Calculations on the reaction MoOBr2* → MoBr2* + O* on Mo(321) with harmonic transition-state theory on RPBE//rev-vdW-DF2 (remark: further bonds break past the saddle) yield a lg(k_rev/s⁻¹) at 300 °C, site-normalised, unit coverages of 5.6.
Calculations on the elementary step AlH(CH3)2* + Ti(CH3)Cl3* → AlH(CH3)2Cl* + Ti(CH3)Cl2* on the Al-terminated (110) surface of γ-TiAl with harmonic transition-state theory on RPBE//rev-vdW-DF2 (remark: a bond is so stretched that an adsorbate may be little more than its pieces; may include the slab's own magnetism) yield a lg(k_rev/s⁻¹) at 300 °C, site-normalised, unit coverages of 6.7.
With harmonic transition-state theory on RPBE//rev-vdW-DF2, we obtain for the elementary step AlCl3* + * → AlCl2* + Cl* on W(110) (remark: a pose with a barely broken bond is lower; it probably has a faster way to split) a lg(k_rev/s⁻¹) at 300 °C, site-normalised, unit coverages of 11.9.
Calculations on the reaction O2* → 2 O* on Si-terminated tetragonal MoSi2(112) precovered with 7.3 O per nm² (1.24 nm² cell) with harmonic transition-state theory on RPBE//rev-vdW-DF2 (remark: the surface itself rearranges; the layer rearranges into a lower form than its reference; the layer has a lower arrangement that the search missed; counts from the reactant's rearranged layer; the top may be too high, as its layer is in a higher form than the reactant's; may include a further rebuilding of the surface) yield a lg(k_rev/s⁻¹) at 300 °C, site-normalised, unit coverages of -41.2.